Computed values

| formula | symmetry | theory | manganese 3d density of states at the Fermi energy per eV per manganese atom | ruthenium 4d density of states at the Fermi energy per eV per ruthenium atom | aluminum 3p density of states at the Fermi energy per eV per aluminum atom |
|---|---|---|---|---|---|
| MnRu5Al6 | Cmmm | r2SCAN meta-GGA | 0.30 | 0.64 | 0.16 |